[PBE+D3(BJ)] SbVN2Cl2 (space group No. 160), isolated sheet, 1L (remark: doubtful): WF = 5.80 eV
[WC] Zn3Al5 (space group No. 10): DOS near EF (about ±0.4 eV) = 0.324 states/eV per atom
[DFT (LDA)] ScZrCo4 (space group F-43m), neutral Co vacancy, 24-atom cell, from the pure elements (remark: doubtful: it includes the strain energy of another functional's geometry): E_f = 2.46 eV
[DFT-PBEsol] RuNiSi4(1 0 0) (space group No. 12), 12.4-Å-thick slab: DOS near EF (about ±0.2 eV) = 0.348 states/eV per atom